Simulation summary

When tetragonal SmBi₂O₄Cl (space group P4/mmm, #123) is calculated with r2SCAN, the rms displacement at 298 K (Sm, c) is 0.089 Å, the rms displacement at 298 K (Sm, perpendicular to c) is 0.069 Å, the rms displacement at 298 K (Bi, c) is 0.078 Å, the rms displacement at 298 K (Bi, perpendicular to c) is 0.077 Å, the rms displacement at 298 K (O, c) is 0.096 Å and the rms displacement at 298 K (O, perpendicular to c) is 0.080 Å.